a 2-atom Ni cluster on monolayer 1T-PtSe2, unreacted with the surface
functional: HSE06+D3(BJ)//r2SCAN+rVV10
remark: the same calculation in r2SCAN+rVV10 missed its lab check; rests on an intact structure that is metastable against reacting with the surface
energy of the heaped or upright form relative to the flat-lying form: 0.51 eV

a Si dangling bond (backed by two Si and one O) with added OH near the interface of SiO2 on Si0.75Ge0.25(001) strained to Si, 0.8 Å into the Si0.75Ge0.25 from interface 2
functional: HSE06
remark: one site in one model
total spin magnetic moment (q = 0): 0.00 μB

amorphous ternary oxide containing gallium and zinc in a mole ratio of 5 to 1, Ga atom (bonded to 4 O; 3.21 Å from the defect) at an O vacancy holding one H (charge +1; as H on metal; the missing O was bonded to 3 Ga; nearest metals Ga at 1.6 Å, Ga at 1.9 Å, Ga at 3.0 Å, Ga at 3.2 Å and Ga at 3.6 Å)
functional: LAK on r2SCAN geometries
remark: such values missed their lab check; a learned potential made the glass; includes a lasting rearrangement of the glass
⁷¹Ga quadrupole coupling constant (C_Q): 12.6 MHz

tetragonal barium titanate (P4mm), cadmium on the barium site, optimal growth conditions for doping, Cd at 0 eV and Ba at -4.27 eV on a chemical-potential scale where the pure elements are 0
functional: r2SCAN with HSE06 band edges
remark: the perfect host is probably unstable at 0 K; not checked against measurements
ΔE_f(q = +2) with the Fermi energy at the VBM: -0.21 eV
ΔE_f(q = 0) with the Fermi energy at the VBM: 0.88 eV
defect formation energy E^f for a mid-gap Fermi level: 0.88 eV

intermediate species in Ta–O bond rupture via F⁻ attack on TaO(OH)2-OTaO(OH)2 (a molecular model of Ta2O5) in aqueous medium, 1 further explicit water, etchant at 1 mol/L, a path on which the metal first binds the new group; at this point: with the bond whole and a new group other than water on the metal
functional: B3LYP-D4/C-PCM
d(Ta–O) for the bond to the leaving group: 1.948 angstrom
length of the new Ta-F bond: 1.980 angstrom
angle subtended at the central atom by the added group and the leaving group: 155 degrees

amorphous ternary oxide containing gallium and zinc in a mole ratio of 1 to 2, O atom (bonded to 1 Ga and 3 Zn; 3.35 Å from the defect) at interstitial H (charge -1; as a hydroxyl; nearest metals Zn at 2.3 Å, Zn at 2.4 Å, Zn at 2.6 Å, Zn at 2.7 Å and Ga at 3.0 Å)
functional: HSE06 on r2SCAN geometries
remark: such values missed their lab check; a learned potential made the glass; metals trap two of the electrons, and in HSE06 such forms are almost never as stable as charge +1; includes a lasting rearrangement of the glass; the sign means little, as η is near 1
oxygen-17 quadrupolar coupling C_Q: 3.15 MHz

a bilayer of ZrSSe (S-Zr-Se from the bottom) on SnS2 midway between AbC AcB and AbC BaC stacking, sites lettered from the bottom, anions in capitals, strained to a common lattice
functional: rev-vdW-DF2
remark: not checked against measurements
electrostatic potential jump from the vacuum below to the vacuum above: -18.4 mV

RuCl2(CO)3* → RuCl(CO)3* + Cl* on Ru(0001) precovered with 11.8 Si/nm², surface cell area 1.02 nm²
functional: rev-vdW-DF2
remark: the layer has a lower arrangement that the search missed; an earlier saddle may be higher
ruthenium-chlorine distance in the activated complex (bond being broken): 3.55 angstrom
imaginary frequency of the transition state (magnitude, rigid slab): 103 cm-1
net atomic Bader charges summed over the adsorbate in the transition state: -1.53 e
E_ZPE(TS) − E_ZPE(IS): -0.01 eV

zinc-blende Si0.5Ge0.5 (F-43m), cadmium on the silicon site, alloy with ordered site occupancy, spin-only moment 1 μ_B at charge state -1, 0 μ_B at charge state -2
functional: r²SCAN
remark: less sure for a partly filled level; from an extrapolated curve; such values missed their lab check
relaxation energy in charge state -1, from the equilibrium geometry of charge state -2: 0.04 eV
electron–phonon coupling strength (Huang–Rhys factor) in charge state -1, from the geometry of charge state -2: 2.1

fluorite calcium fluoride, hydrogen interstitial, μ_tot(q = 0) = 1 μB, μ_tot(q = -1) = 0 μB
functional: DD-r2SCAN
remark: one charge is never the lowest (negative U); such values missed their lab check
spectral width of the emission at T = 0 K (e⁻ capture, initial q = 0): 0.75 eV
full width at half maximum of the emission band at 0 K for hole capture at charge -1: 0.76 eV

interstitial H in amorphous In-Si oxide (In:Si = 5:1)
functional: HSE06 + transition-state theory with r2SCAN prefactors
remark: a learned potential made the glass; the activation energy is too high, to judge by measurements on In-Ga-Zn oxides
standard deviation across samples of the Arrhenius activation energy of defect diffusion, charge state +1, 100 to 400 °C: 0.18 eV

amorphous ternary oxide containing gallium and zinc in a mole ratio of 2 to 1, O atom (neighbours Ga at 1.93 Å (which has 4 O), Ga at 1.97 Å (5 O), Ga at 1.99 Å (3 O), Zn at 2.07 Å (4 O); 3.2 Å from the defect) at an O vacancy holding one H (charge 0; as H on metal; the missing O was bonded to 3 Ga; nearest metals Ga at 1.7 Å, Ga at 2.0 Å, Ga at 2.0 Å, Zn at 3.5 Å and Ga at 3.5 Å)
functional: LAK on r2SCAN geometries
remark: not checked against measurements; a learned potential made the glass; this form is never the stable one in HSE06
one-third of the trace of the ¹⁷O hyperfine tensor: -58.1 MHz
¹⁷O hyperfine tensor eigenvalue closest to zero: -51.2 MHz
principal ¹⁷O HFCC (middle in magnitude): -51.3 MHz
largest-magnitude principal component of the oxygen-17 hyperfine interaction: -71.9 MHz

amorphous ternary oxide containing indium and zinc in a mole ratio of 1 to 2, O atom (bonded to 2 In and 2 Zn; 3.58 Å from the defect) at interstitial H (charge -1; as a hydroxyl; nearest metals Zn at 2.7 Å, In at 2.7 Å, Zn at 2.8 Å, Zn at 3.1 Å and Zn at 3.1 Å)
functional: HSE06 on r2SCAN geometries
remark: such values missed their lab check; a learned potential made the glass; it may ionize in a larger cell; metals trap two of the electrons, and in HSE06 such forms are almost never as stable as charge +1; includes a lasting rearrangement of the glass
oxygen-17 quadrupolar coupling C_Q: 3.50 MHz

F adsorbed on clean NiAl(110), coverage 17.3 nm⁻², 0.92 nm² surface cell
functional: r2SCAN+rVV10
remark: a rebuilt layer, which a real surface needn't reach
total number of ruptured back bonds in the cell: 45

monoclinic hafnium oxide, nickel interstitial, lowest-energy structure taken separately for each charge
functional: HSE06
remark: not checked against measurements
formation energy relative to the unstrained crystal at -1.5% hydrostatic volume strain, defect charge 0: 96 meV
formation energy relative to the unstrained crystal at +1.5% hydrostatic volume strain, defect charge 0: -90 meV
ΔE_form (-2% biaxial strain, (001) plane, q = 0): 263 meV
ΔE_form (+2% biaxial strain, (001) plane, q = 0): -220 meV
formation energy relative to the unstrained crystal at -1% strain under [100] uniaxial stress, defect charge 0: 14 meV
formation energy relative to the unstrained crystal at +1% strain under [100] uniaxial stress, defect charge 0: -12 meV

amorphous ternary oxide containing gallium and zinc in a mole ratio of 1 to 5, O atom (bonded to 4 Zn; 2.72 Å from the defect) at interstitial H (charge -1; as H on metal; nearest metals Zn at 1.6 Å, Zn at 1.6 Å, Zn at 2.8 Å, Zn at 2.9 Å and Zn at 3.2 Å)
functional: r²SCAN
remark: such values missed their lab check; a learned potential made the glass; usually not the lowest form at this charge; includes a lasting rearrangement of the glass
oxygen-17 quadrupolar coupling C_Q: -1.26 MHz
η_Q: 0.44

oxidation of the Si–C bond in low-k OSG (modeled as a Si(OH)2F-CH3 cluster) by H2O2 in water, microsolvated by 3 additional H2O, c(etchant) = 1 mol/L, oxidation in multiple steps
functional: PBE0-D3(BJ)/SMD//B3LYP-D4
remark: this method missed its lab check
Gibbs energy change ΔG for forming the prereaction complex from the separated reactants at 25 °C: 15.4 kJ mol⁻¹
ΔG of the adduct intermediate with respect to the separate reactants at 25 °C: 75.7 kJ mol⁻¹
Gibbs energy of the second transition state relative to the separated reactants (C-O forms, Si-C breaks and O-O breaks, 25 °C): 142.1 kJ/mol
product-complex free energy at 25 °C, referenced to the free reactants: -315.0 kJ mol⁻¹

H2 dissociation (H2* → 2 H*) on Mo(321) with 3.6 preadsorbed N(CH3)2 per nm², surface cell area 1.11 nm²
functional: optB88-vdW//rev-vdW-DF2
remark: the same calculation in rev-vdW-DF2 missed its lab check on clean surfaces' barriers
reverse activation barrier from the separately adsorbed products: 1.39 eV
E_TS − E(gas-phase reactant): -0.23 eV
change in transition-state energy from the clean surface, with both energies relative to the gas: 0.13 eV

anatase titanium dioxide (I41/amd), nickel interstitial, in the lowest-energy configuration along its migration path
functional: HSE06
remark: a rival form or path lies close; the supercell may bias an open shell's anisotropy; not checked against measurements
lowest principal value of the force dipole tensor at defect charge q = +2, Fermi level at the top of the valence band (positive when it dilates the crystal): 6.1 eV
middle eigenvalue of the elastic dipole tensor, charge state +2, E_F at the valence band maximum (positive for lattice expansion): 11.8 eV
largest principal value of the elastic dipole tensor in charge state +2 with the Fermi level at the VBM (positive for lattice expansion): 14.0 eV

low-cristobalite SiO2(101) with 4.9 single silanol groups per square nanometre, reaction O-Co(iPr-amd)* + N2H4 → O-Co(NHNH2)* + HiPr-amd (co-reactant's ligand exchange; following O-H* + Co(iPr-amd)2 → O-Co(iPr-amd)* + HiPr-amd; the grafted Co is bonded to one O and one OH of the surface; iPr-amd = N,N'-diisopropylacetamidinato), 1.63 nm² surface cell
functional: transition-state theory on HSE06-D3(BJ)//r2SCAN+rVV10
remark: r2SCAN+rVV10 missed its lab check on barriers; the products lie above the transition state; the reference surface isn't in its lowest form; the reference surface relaxed to a lower form
log10 k (s⁻¹) for barrier crossing from the adsorbed state, 100 °C: 8.5
log10 k (s⁻¹) for barrier crossing from the adsorbed state, 200 °C: 9.4
log10 k (s⁻¹) for barrier crossing from the adsorbed state, 300 °C: 10.0
log10 k (s⁻¹) for barrier crossing from the adsorbed state, 400 °C: 10.4

hydroxylated α-Al2O3(0001), with 15.3 bridging OH per nm², one impact of a neutral 50 eV Ar atom, incident along the normal, on a line that passes 1.44 Å from H 0.8 Å above the top and 0.95 Å from O at the top, slab at 0 K, depths below the host's highest atom, negative above it
functional: r2SCAN molecular dynamics
remark: the total energy wasn't well conserved; one trajectory, not a mean
ΔE_pot(t = 301 fs): 15.39 eV
ΔE_pot(t = 423.5 fs): 11.67 eV

an extra Co atom in amorphous MgSiO3, charge +1, mean over cells
functional: r²SCAN
remark: not checked against measurements; a learned potential made the glass
energy barrier to migrate 10 Å from the most stable site: 1.80 eV

gas-phase dissociative electron attachment e⁻ + NbO(OH)(OiPr)2 → NbO(OiPr)2⁻ + OH
functional: r2SCAN-D4//ωB97X-D3(BJ)
remark: not checked against measurements
E_th (thermochemical, 0 K): 4.36 eV

wurtzite AlN (P63mc), Hf on Al's site next to interstitial N, in its lowest form at each charge
functional: HSE06
remark: not checked against measurements
hydrostatic strain-induced shift in formation energy for charge state q = +1 at ΔV/V = -1.5%, with E_F at the valence band maximum: 346 meV
hydrostatic strain-induced shift in formation energy for charge state q = +1 at ΔV/V = +1.5%, with E_F at the valence band maximum: -344 meV
formation energy at -2% (001) biaxial strain relative to the unstrained crystal, charge state +1, Fermi level at the valence band maximum: 777 meV
formation energy at +2% (001) biaxial strain relative to the unstrained crystal, charge state +1, Fermi level at the valence band maximum: -729 meV
ΔE_form (-1% strain, uniaxial stress ∥ [100], q = +1, E_F at VBM, most stable orientation): 60 meV
ΔE_form (+1% strain, uniaxial stress ∥ [100], q = +1, E_F at VBM, most stable orientation): -170 meV

amorphous In-Ga-Zn oxide (In:Ga:Zn = 3:1:1), O atom (bonded to 1 In, 1 Ga and 1 Zn at 1.88 to 2.10 Å), defect-free, quenched sample 8
functional: r²SCAN
remark: such values missed their lab check; a learned potential made the glass
oxygen-17 quadrupolar coupling C_Q: 3.34 MHz
η_Q: 0.17

CaAg2 (Imma)
functional: PBEsol + Boltzmann transport
remark: the same calculation in r2SCAN missed its lab check
a-axis phonon-limited resistivity at 673 K: 12.8 uOhm cm
phonon-limited electrical resistivity along b at 673 K: 23.5 uOhm cm
ρ_c(673 K), phonon-limited: 18.7 uOhm cm
ρ_ph,avg at 673 K (average over directions): 17.2 uOhm cm

amorphous phase of In-Ga-Zn-O with 1:4:1 cation stoichiometry, Ga atom (bonded to 4 O at 1.81 to 1.91 Å), melt-quench model no. 5, without defects
functional: HSE06 on r2SCAN geometries
remark: such values missed their lab check; a learned potential made the glass
⁷¹Ga quadrupole coupling constant (C_Q): 19.8 MHz

amorphous In-Ga oxide (In:Ga = 1:1), In atom (bonded to 6 O at 2.08 to 2.30 Å), defect-free, quenched sample 6
functional: HSE06 on r2SCAN geometries
remark: such values missed their lab check, which had only other elements; a learned potential made the glass
indium-115 quadrupolar coupling C_Q: 275 MHz

a-C:H (36 at.% H, C96H54), reaction C-C + HBr → C-Br + H-C of one molecule with one C-C bond, arithmetic mean across 2 typical bonds
functional: r2SCAN on r2SCAN+rVV10 geometries
remark: barely checked against measurements; the glass is a bond-switching model; probably about 0.2 eV too low, to judge by coupled cluster on molecules; many such bonds gave no path; at some sites the product is barely a minimum
ΔE‡ (relative to the separated gas molecule and glass): 3.69 eV
barrier height from the molecule's lowest-energy configuration adjacent to the bond: 2.21 eV

F/Cu(100) with 3.9 F atoms nm⁻² adsorbed on the originally clean surface, removal of one surface atom as CuF(g), 1.01 nm² surface cell
functional: RPBE//r2SCAN+rVV10
remark: not checked against measurements; an upper bound
lowest removal energy found among the sites, with any ligands supplied by the surface: 2.46 eV

amorphous In-Zn oxide (In:Zn = 1:5), Zn atom (neighbours O at 1.87, 1.89 and 1.89 Å; nearest metal Zn at 2.86 Å; 2.53 Å from the defect) at an O vacancy (charge +2; the missing O was bonded to 1 In and 3 Zn; nearest metals Zn at 2.4 Å, Zn at 2.5 Å, Zn at 2.7 Å, Zn at 3.1 Å and In at 3.1 Å)
functional: HSE06 ΔSCF on r2SCAN geometries
remark: not checked against measurements; a learned potential made the glass; includes a lasting rearrangement of the glass; without the cell's charged background, about 0.2 eV higher per unit of positive charge
Zn 2p core-level shift (CLS) from the mean Zn binding energy in the pristine film: 0.97 eV

InAlP2 (P-4m2) with C on 6.25% of the P sites (1.4×10²¹ cm⁻³), ordered alloy, periodic array of neutral dopants, at the undoped r2SCAN lattice, no spin-orbit coupling
functional: TASK on r2SCAN geometries
remark: the same calculation in HSE06 missed its lab check
hole conductivity effective mass: 0.701 m_e
bare free-carrier plasmon energy: 1.64 eV